Computed values

PBEsol gives neutral P_{V} (site 2 of 2) in VPO4F [P-1] (28-atom cell, from the pure elements) a ΔE_f of 2.54 eV. r2SCAN+rVV10 gives neutral vanadium on the Ti site (6-fold site) in Ti3VC2 [P6_3/mmc] (48-atom cell, from the pure elements) (remark: doubtful: the cells may differ in a second way, such as a distortion that only some of them made, so their differences needn't come from the stated change) a ΔE_f of 0.28 eV. PET-OMat-S (machine-learned potential) predicts that neutral V_{Al} (site 2 of 4) in Ga2Al4AsSb5 [P3m1] (36-atom cell, from the pure elements) has a ΔE_f of 2.13 eV. r2SCAN+rVV10+SOC gives neutral V_{Ti} (next to 10 Al and 2 Ti) in Ti3TaPt2Al6 [Imm2] (24-atom cell, from the pure elements) (remark: doubtful: it includes the strain energy of another functional's geometry) a ΔE_f of 2.65 eV.